First-principles data

1. 4H-silicon carbide [P63mc, No. 186], (S(C)–F(i)) defect complex, 4H polytype, charge 0, spin 1/2, on the hexagonal site of C, about Cs symmetry, nucleus: Si with 3 C at 1.84 to 1.85 Å and 1 S at 2.16 Å, with the most spin: DD-PBE0 on HSE06 geometries (remark: probably depends on the cell's size; a mean over unlike nuclei or directions) Voronoi spin population of the atom 0.169 electrons